1. CaYb(CN2)I2 [Cm, monoclinic]: r2SCAN shifted to the HSE06 gap with spin–orbit coupling refractive index (589 nm, 18° from c) 1.95, n (E ∥ b, λ = 589 nm) 2.01, refractive index n at 12° from [100] (λ = 589 nm) 2.22
2. Rb3Tb2HoTe6 [C2/m, monoclinic]: r2SCAN+rVV10 V/N 36.7 Å^3/atom
3. WPt3 [Pmmn]: r2SCAN meta-GGA V/N 15.2 Å^3/atom
4. Au8In2Ge [Immm, orthorhombic]: r2SCAN meta-GGA N(EF) including spin-orbit coupling 0.35 per eV per atom
5. Ca2BrCl3 [C2/m, monoclinic]: r2SCAN+rVV10 number of electrons in occupied 4p states per Br atom 5.7, occupied Br 4p band center relative to the valence band maximum -0.79 eV, number of electrons in occupied 3p states per Cl atom 5.8, occupied Cl 3p band center relative to the valence band maximum -1.63 eV
6. YMg2Si2 [P4/mmm, tetragonal]: r2SCAN meta-GGA Vzz at the Si nucleus 0.42 ×10²¹ V/m², quadrupole asymmetry parameter for silicon 0.00
7. Ba2CuHgO4 [P4/mmm, tetragonal]: r2SCAN meta-GGA valence-band separation Ev1 − Ev2 within the VBM spin channel 1.18 eV
8. RbLiAc2O4 [Cmcm, orthorhombic]: r2SCAN meta-GGA mh* (∥ a) 1.8 mₑ, mh* along b 4.0 mₑ, hole effective mass along c 5.1 mₑ
9. Ba4Sr2Pd [C2/m, monoclinic]: r2SCAN meta-GGA elastic constant C11 22.7 GPa, elastic constant C12 2.8 GPa, elastic constant C13 6.8 GPa, elastic constant C22 21.6 GPa, elastic constant C23 8.1 GPa, elastic constant C33 15.9 GPa
10. Ga2SbP [P-4m2, tetragonal]: r2SCAN+rVV10 average Ga Bader charge 0.64 e, average Sb Bader charge -0.41 e, average P Bader charge -0.86 e
11. K2Pt(NO2)4Br2 [P21/c, monoclinic]: r2SCAN meta-GGA energy above the hull (EAH) 21 meV per atom, cohesive energy 3.78 eV atom⁻¹, crystallographic density Dx 3.56 g/cc, E_form (SOC) -0.723 eV atom⁻¹
12. BiMg2O4 [C2/m, monoclinic]: r2SCAN meta-GGA bulk elastic modulus 116 GPa
13. Pd6CuAg2 [C2/m, monoclinic]: r2SCAN meta-GGA CIELAB lightness L* 83, color coordinate a* 1, b* 4, CIELAB chroma C* 4
14. La2Pt4AuP3 [P-4m2]: r2SCAN meta-GGA V/N 18.8 Å^3/atom
15. Ti6CoAl2 [P-62m, hexagonal]: r2SCAN meta-GGA elastic constant C11 207 GPa, elastic constant C12 99.0 GPa, elastic constant C13 73.8 GPa, elastic constant C33 203 GPa, elastic constant C44 70.4 GPa
16. Ba3Ag2Au4 [C2/m, monoclinic]: r2SCAN meta-GGA electronic density of states at the Fermi level N(EF) 0.31 per eV per atom